Calculations on the wurtzstannite Cu$_{2}$MnGeSe$_{4}$(010) surface (outermost layer 2 Se, subsurface 2 Cu) with DFT-r2SCAN yield an on-site magnetic moment μ of the outermost Mn atoms of 4.26 μ_B. With DFT-HSE06, we obtain for the chlorine-fluorine pair (Cl$_\text{O}$–F$_\text{O}$) in alpha-aluminum(III) oxide (space group R$\bar{3}$c) (remark: a lower state of Cl_O–F_O(+3) may be missing) a pair binding energy (positive means attraction) for E$_{F}$ at the VBM of 0.25 eV. With DFT-HSE06, we obtain for a randomly substituted solid solution of Cu$_{2}$ZnSi$_{0.333}$Ge$_{0.667}$Te$_{4}$ (space group I$\bar{4}$2m) a calculated band gap of 0.6 eV. With DFT-r2SCAN, we obtain for a dilute Te solute in W2C (space group P-31m) (remark: it replaces W) a solution energy at the solubility limit of 5.41 eV and a volume change ΔV of 9.3 Å³ per solute atom. Calculations on NiCr$_{2}$O$_{4}$ (nickel(II) chromite) (space group Ima2) with r2SCAN+U yield an E$_{f}$ of -2.0 eV/atom. Experimentally, NiCr2O4 (cubic, Fd-3m) has a formation enthalpy of -1375.7 kJ/mol (298 K). With DFT-r2SCAN, we obtain for a neutral vacant oxygen site in SrTiO$_{3}$ (strontium titanium trioxide) (space group Imma) (site 8g at 0.25 0.51 0.25, O-rich) a formation energy before relaxation of 6.48 eV and a ΔM$_{net}$ of 0.0 μ_B. Calculations on the SrNi$_{2}$Rh$_{3}$(10$\bar{1}$1) surface (space group P6/mmm) (outermost layer a half layer of Rh, subsurface Ni) with DFT-r2SCAN yield an electron work function of 4.0 eV. With DFT-HSE06, we obtain for the Ga$_{2}$SiSe(101) surface (space group I$\bar{4}$2d) (outermost layer a half layer of Ga, subsurface Se, from the bulk band edges) a VBM depth below vacuum of 5.1 eV. Calculations on an oxygen-on-nitrogen substitution in PNF$_{2}$ (space group Cmc2$_{1}$) (in the growth that favours it most) with r2SCAN+rVV10 with HSE06 band edges (remark: further charges may be stable) yield a formation energy in the +1 charge state with the Fermi level at the valence band maximum of -1.99 eV, a formation energy in the 0 charge state with the Fermi level at the valence band maximum of 1.94 eV and a formation energy in the -1 charge state with the Fermi level at the valence band maximum of 5.72 eV. Calculations on a randomly substituted solid solution of HgS$_{0.738}$Te$_{0.262}$ (space group P3$_{2}$21) with r2SCAN+rVV10 yield a mean atomic volume of 26 Å3/atom. With r2SCAN+rVV10 with HSE06 band edges, we obtain for a nitrogen-on-sulfur substitution in 2H-gallium monosulfide a 300 K emission peak width (FWHM) for capture of a CBM electron by the 0 charge state of 0.28 eV. With PBE0, we obtain for the nitrogen-nitrogen pair (N$_\text{i}$–N$_\text{i}$) in monoclinic hafnium(IV) oxide (space group P2$_{1}$/c) (remark: N_i–N_i(+6) may not be converged; N_i can rearrange into a lower defect) a pair binding energy (positive means attraction) for N$_\text{i}^{•••}$ + N$_\text{i}^{•••}$ → (N$_\text{i}$-N$_\text{i}$)$^{••••••}$ of -1.22 eV.